First-principles data

DFT-LDA run on P2S2Se [#166] finished: E_f = -0.17 eV atom⁻¹